Within PBE+D3, the (010) surface of Li2AgBr3 (space group C2/m) (12.0 Å film) is found to have a surface energy of 0.43 J/m².
Within PET-OMat-S (machine-learned potential), the (010) iron diarsenide surface (space group Pnnm) (15.0 Å thick film) is found to have a surface energy of 1.13 J/m².
the (110) MnFePdNi surface (space group P4mm) (7.6 Å thick film) was studied in optB88-vdW, where its density of states within about 0.2 eV of the Fermi level equals 0.718 states/eV per atom, its spin polarisation near the Fermi level equals -50.18 % and its largest spin moment on one atom equals 4.146 μB.
Within LDA, the (110) alpha-tungsten disilicide surface (11.3 Å thick film) is found to have a work function of 4.56 eV. As measured, WSi2 (I4/mmm) has a work function of 4.62 eV.
Within PBEsol, W2MoGeSi5 (space group Cm) is found to have a lowest optical phonon at the zone centre (negative if imaginary) of 154.9 cm⁻¹.
Sr2HfSnO6 (space group P4/m) was studied in PBE, where its volume equals 14.0 Å³ per atom.
Within PBE, a neutral Fe vacancy (V_Fe) in FeNi4 (space group I4/m) (Fe-rich case, periodic cell with 30 atoms) is found to have a formation energy of 1.78 eV.
A neutral Ge vacancy (V_Ge) (site 1 of 2) in Ge3Si3N8 (space group C2) (simulation box of 28 atoms) was studied in PBEsol, where its largest spin moment on one atom equals 0.247 μB.
A K substitutional on Ba (K_Ba) (site 3 of 3) in Ba4Nb2O9 (space group P6_3/m) (on 1 of 8 sublattice sites) was studied in LDA, where its net spin moment of the cell equals 1 μB and its largest spin moment on one atom equals 0.101 μB.
Within r2SCAN, In2SbAs (space group P-4m2) is found to have a volume of 31.8 Å³ per atom.
Within LAK, SnGeSi4 (space group Cm) is found to have a calculated band gap of 0.34 eV.
the (11-20) Zn2SSe surface (space group R3m) (7.8 Å thick film) was studied in RPBE, where its electron affinity equals 3.41 eV.